Computed values

[r2SCAN] FeNi2Cu [P4/mmm]: states at the Fermi level = 0.60 per eV per atom